With DFT (PBEsol), we obtain for tetragonal Cu8In (I4/mmm) a DOS near E_F (about ±0.2 eV) of 0.319 states/eV per atom, a Hill-averaged shear modulus G_H of 48.01 GPa, a Hill Young's modulus E_H of 130.1 GPa, an elastic constant C11 of 231.7 GPa, an elastic constant C12 of 86.68 GPa and an elastic constant C13 of 131.2 GPa.